First-principles data

BiScF6 (R-3) | r2SCAN shifted to the HSE06 gap | refractive index at 589 nm (across c): 1.56 | refractive index at 589 nm (along c): 1.57